Computed values

- rhombohedral MgTl2O2 (space group R-3m): rev-vdW-DF2 (remark: without LO-TO splitting) top optical phonon 467 cm-1
- monoclinic AgGeNS (space group C2/c): DFT-r2SCAN elastic Debye temperature 186.8 K
- tetragonal Rb2PoBr6 (space group I4/m): LAK volume 36.3 Å³/atom
- orthorhombic Mg2InHf3Ir6 (space group Immm): DFT-PBEsol volume 16.1 Å³/atom
- tetragonal NiAgCu2 (space group P4mm): DFT-PBEsol volume 12.4 Å³/atom
- orthorhombic Ca2Al2In (space group Immm): r2SCAN+SOC energy of formation -0.32 eV/atom
- trigonal CsMgRhCl6 (space group P312): BEEF-vdW volume 31.3 Å³/atom
- monoclinic Mo2WSe6 (space group Cm), P = 1.5 GPa: GLLB-SC calculated smallest direct gap 1.572 eV
- chalcopyrite copper indium diselenide, +0.8% uniaxial deformation along [110]: DFT-PBEsol energy relative to the unstrained cell 0.293 meV/atom, uniaxial stress, positive in tension 0.495 GPa
- cubic K2TaBiO6 (space group Fm-3m): DFT-HSE06 (remark: doubtful: it includes the strain energy of another functional's geometry) energy of formation -1.91 eV/atom
- cubic HfNiZn2 (space group F-43m): DFT (LDA) density of states within about 0.2 eV of the Fermi level 0.406 states/eV per atom, mean Fermi velocity 3.993 10⁵ m/s, shear modulus (Hill average) 43.29 GPa, Young's modulus (Hill average) 119.0 GPa, elastic constant C11 185.1 GPa, elastic constant C12 145.4 GPa
- rhombohedral Mn3Pt (space group R-3m): TM net moment 0.63 μB/atom
- triclinic K2InBiI5Br (space group P1): PET-OMat-S (machine-learned potential) shear modulus (Hill average) 3.85 GPa, Young's modulus (Hill average) 10.35 GPa, highest zone-centre vibration of the computed cell 112.1 cm⁻¹, energy of mixing from K2InBiBr6 and K2InBiI6 in the R3 structure 1.559 meV/atom, Poisson's ratio (Hill average) 0.345, longitudinal speed of sound in a polycrystal 2.043 km/s
- trigonal Cd3Zn3S2Se4 (space group P3m1): AM05 energy of formation -0.60 eV/atom
- CF5NS2 (space group P-1), at 1 GPa: rVV10 lowest optical phonon at the zone centre (negative if imaginary) 44.95 cm⁻¹
- tetragonal Ag2ZnPbO4 (space group I-4): DFT-r2SCAN lowest optical phonon at the zone centre (negative if imaginary) 35.36 cm⁻¹
- Y2ZnSi (space group Amm2), on the lattice of Y2ZnAl: r2SCAN-L density of states within about 0.2 eV of the Fermi level 1.091 states/eV per atom, mean Fermi velocity 2.510 10⁵ m/s
- rhombohedral ordered MgIn1.5Ga0.5O4 (space group R-3m), -3.6% equibiaxial strain in (11-20): DFT-HSE06 calculated band gap 3.79 eV
- cubic perovskite BaFeO3, P = 3 GPa: PBEsol+DMFT largest lasting moment of a d shell in the paramagnet 3.785 μB, largest instantaneous moment of a d shell 3.944 μB
- cubic ordered Hg0.75Cd0.25S (space group P-43m), at the lattice parameters of Hg3ZnS4: HISS calculated smallest direct gap 1.319 eV
- monoclinic Zr2Co2FeNi (space group C2/m): MGGAC net moment 0.66 μB/atom
- rhombohedral CdSnS3 (space group R-3): HSE06+D3(BJ) mean electron mass 0.13 m_e
- orthorhombic Fe3NiB2 (space group Fmm2): DFT-HSE06 energy of formation -0.15 eV/atom
- tetragonal ordered Ba0.5Sr0.5In0.25Ga0.75Al (space group I4mm): DFT-r2SCAN calculated band gap 0.00 eV